Computed values

1. Zr₂BTe (space group R3̄m, No. 166): SCAN (remark: doubtful: it includes the strain energy of another functional's geometry) formation energy -0.86 eV per atom
2. Mg₅PdGa (space group P4/mmm, No. 123): PBEsol formation energy -0.27 eV per atom
3. YCuPdIn (space group F4̄3m, No. 216): BEEF-vdW formation energy -0.56 eV per atom
4. Ca₃Cd₂ (space group P3̄m1, No. 164): optPBE-vdW formation energy -0.27 eV per atom
5. BaSn₂O₃ (space group C2/c, No. 15): TPSS (remark: doubtful: it includes the strain energy of another functional's geometry) formation energy -1.92 eV per atom
6. BaSiCl₆ (space group Fm3̄m, No. 225): PET-MAD-S 1.6+D3(BJ) (machine-learned potential) formation energy -1.74 eV per atom
7. Pt3In (space group Cmmm): r2SCAN+SOC formation energy -0.31 eV per atom
8. HgZn₃S₄ (space group Cm, No. 8): HSE06 formation energy -0.77 eV per atom
9. TlHSe (space group P-1): r2SCAN+D3(BJ) formation energy -0.14 eV per atom
10. Li2ZnAsS4 (space group I-42m): r2SCAN+SOC (remark: doubtful: it includes the strain energy of another functional's geometry) formation energy -0.80 eV per atom
11. Ga₂Al₂As₃Sb (space group Fmm2, No. 42): SCAN (remark: doubtful: it includes the strain energy of another functional's geometry) formation energy -0.39 eV per atom
12. Ca₂HfZrN₄ (space group P2/m, No. 10): r2SCAN formation energy -1.79 eV per atom
13. HfMnCuRh (space group F4̄3m, No. 216): r2SCAN formation energy -0.41 eV per atom
14. In2CuO4 (space group I4/mmm): optB86b-vdW formation energy -1.04 eV per atom
15. Mg₄SnSb (space group P4/mmm, No. 123): MACE-MPA-0 (machine-learned potential) formation energy -0.21 eV per atom
16. Zn4SSe2Te (space group Amm2): BEEF-vdW formation energy -0.66 eV per atom
17. SrAgZnSi2 (space group I-4m2): PBEsol formation energy -0.37 eV per atom
18. Be₂Zn₃S₂Se₃ (space group R3m, No. 160): r2SCAN+rVV10 formation energy -0.92 eV per atom
19. SnTiMoS5Se (space group Cm): r2SCAN+rVV10 formation energy -0.89 eV per atom
20. In₂Ga₄P₃Sb₃ (space group P3m1, No. 156): TPSS (remark: doubtful: it includes the strain energy of another functional's geometry) formation energy -0.17 eV per atom
21. HfPdGa (space group P6̄m2, No. 187): LDA formation energy -0.73 eV per atom
22. Zn₂GeSiSbP₃ (space group P1, No. 1): LDA (remark: doubtful: it includes the strain energy of another functional's geometry) formation energy -0.07 eV per atom
23. Mg2Ge2P3Sb (space group C2): PBEsol formation energy -0.21 eV per atom
24. InGaSb2 (space group Pmc21): MS1 (remark: doubtful: it includes the strain energy of another functional's geometry) formation energy -0.11 eV per atom